optB88-vdW on rev-vdW-DF2 geometries run on bare Al(111) substrate, ordered monolayer of the carboxylic acid C13H10O2 (R-COOH → RCOO* + ½ H2, R = biphenyl-4-yl), molecular coverage 3.63 nm⁻², 1 per periodic cell (remark: not checked against measurements; noisy by about 0.05 eV) finished: Φ_bare = 4.22 eV